Computed values

| Formula | Space group | System | Theory | Remark | Result |
|---|---|---|---|---|---|
| In3BN2P2 | P-4m2 | +0.75% biaxial strain in the (001) plane | PBEsol | - | density of electronic states g(E) within roughly 0.2 eV on either side of the Fermi level 0.114 states/eV per atom; elastic strain energy 0.856 meV/atom; average in-plane stress (tensile positive) 1.123 GPa |
| hexagonal Ta4Pt3 | P6/mmm | - | r2SCAN | - | density of electronic states g(E) within roughly 0.2 eV on either side of the Fermi level 0.540 states/eV per atom |
| orthorhombic Ta2NbHfN4 | Pmm2 | - | r2SCAN | - | E_form -1.36 eV atom⁻¹ |
| tetragonal Ni8Sn | I4/mmm | -3% (001) biaxial strain | PBEsol | - | minimum optical phonon frequency ω_min at the Γ point (imaginary modes negative) 135.0 1/cm |
| pseudowollastonite-type strontium metasilicate | - | +3.6% (001) biaxial strain | AM05 | - | calculated minimum direct band gap 4.694 eV |
| tetragonal AgLi2PS4 | I-42m | - | PBEsol | without LO-TO splitting | ω_max(Γ) 523 1/cm |
| hexagonal Hf2InN | P63/mmc | +1% (11-20) biaxial strain | r2SCAN | - | density of electronic states g(E) within roughly 0.2 eV on either side of the Fermi level 0.349 states/eV per atom; elastic strain energy 3.377 meV/atom; average in-plane stress (tensile positive) 3.108 GPa |
| HfZrMoCu | F-43m | on the lattice of HfZrMoIr | HSE06 | without LO-TO splitting | ω_max(Γ) 196 1/cm |
| orthorhombic CrMo2Os6Si3 | Immm | - | r2SCAN | - | density of electronic states g(E) within roughly 0.4 eV on either side of the Fermi level 0.786 states/eV per atom |
| tetragonal HfZnAl2 | I4/mmm | - | AM05+SOC | - | density of electronic states g(E) within roughly 0.2 eV on either side of the Fermi level 0.667 states/eV per atom; Fermi velocity averaged over the Fermi surface 4.742 10⁵ m/s |
| rhombohedral CaCrF6 | R-3m | lattice fixed to that of SrCrF6 | r2SCAN | - | spin polarisation near the Fermi level 100 %; maximum local spin moment 1.804 μB |
| ScAuO2 | R-3m | +2% biaxial strain in the (0001) plane | MACE-MPA-0+D3(BJ) (machine-learned potential) | - | elastic strain energy 5.992 meV/atom; average in-plane stress (tensile positive) 3.411 GPa |
| tetragonal Sr5CaMg2Ag4 | I4/mmm | lattice fixed to that of BaSr5Mg2Ag4 | SevenNet-l3i5 (machine-learned potential) | - | minimum optical phonon frequency ω_min at the Γ point (imaginary modes negative) 32.65 1/cm |
| rhombohedral Tl2SrPbBr6 | R3 | - | PBEsol | - | ε(0) 11.4 |
| MgZn3Se4 | P-43m | - | vdW-DF3-opt2 | - | CBM effective mass 0.11 m₀ |
| Li2CdSiSe4 | I-4 | - | PBEsol | - | atomic volume 23.8 Å^3/atom |